Simulation summary

According to PET-OMat-S (machine-learned potential), Hf2FePtSb2 in I-42d has a bulk modulus K of 138 GPa. According to HSE06, PtSnNb₂S₈ in Pm, monoclinic (remark: doubtful: it includes the strain energy of another functional's geometry) has a ΔH_f of -0.74 eV/atom. At the PET-OMAD-S (machine-learned potential) level, NaSr₃PbB₃N₆ in R3̄m, rhombohedral shows a ΔH_f of -0.90 eV/atom. According to PBEsol, the (100) surface of Ni5Ge in C2/m (3.7 Å film) has a magnetic moment per atom of 0.35 μ_B/atom.